GaN(10-10) with one OH on each top Ga and one H on each top N, after 4.1 OH per nm² are replaced by Br, lateral cell area of 0.99 nm²; r2SCAN+rVV10; Bader charge state (average net charge) of newly added Br attached to 1 Ga: -0.55 e; mean Br-Ga bond length for added Br bonded to 1 Ga: 2.318 angstrom
F-covered Ag(111) at a coverage of 6.9 F atoms/nm², starting from the clean surface, lateral cell area of 0.86 nm²; r2SCAN+rVV10; average Bader charge of added F at an fcc hollow site, bonded to 3 Ag: -0.68 e; average F-Ag bond length for added F at an fcc hollow site bonded to 3 Ag: 2.255 angstrom
HF/SnO2(110) (rutile, 0.8 molecules nm⁻² adsorbed on the clean surface), lateral cell area of 1.29 nm²; r2SCAN+rVV10 (remark: sensitive to the slab's thickness); Bader charge state (average net charge) of newly added F attached to 1 Sn: -0.75 e; mean F-Sn bond length for added F bonded to 1 Sn: 1.955 angstrom
a rearranged form of bare monoclinic ZrO2(001), after adsorbing 0.9 HF per nm², 1.07 nm² cell; r2SCAN+rVV10; Bader charge state (average net charge) of newly added H attached to 1 O: 0.60 e; mean H-O bond length for added H bonded to 1 O: 0.961 angstrom
O-covered Au(111) at a coverage of 20.6 O atoms/nm², starting from the clean surface, lateral cell area of 0.87 nm²; r2SCAN+rVV10 (remark: a rebuilt layer, which a real surface needn't reach); average Bader partial charge on added O with 3-fold Au coordination and at least one bonded Au more than 0.6 Å above it: -0.83 e; mean length of the bonds from added O to its Au neighbours (3 bonded, one or more over 0.6 Å higher than the O): 2.055 angstrom
F-covered Rh(111) at a coverage of 24.1 F atoms/nm², starting from the clean surface, lateral cell area of 0.75 nm²; r2SCAN+rVV10 (remark: a rebuilt layer, which a real surface needn't reach; r2SCAN+rVV10's magnetism here may be an artefact); Bader charge state (average net charge) of newly added F attached to 2 Rh: -0.57 e; mean F-Rh bond length for added F bonded to 2 Rh: 2.024 angstrom
18.6 F/nm² adsorbed on the initially bare 4H-SiC (11-20) surface, lateral cell area of 1.07 nm²; r2SCAN+rVV10 (remark: a rebuilt layer, which a real surface needn't reach); Bader charge state (average net charge) of newly added F attached to 1 Si: -0.86 e; mean F-Si bond length for added F bonded to 1 Si: 1.575 angstrom